Calculated properties

- Ta2NbMo2C5 (space group #139): PET-OMat-S (machine-learned potential) elastic stiffness coefficient c44 129.1 GPa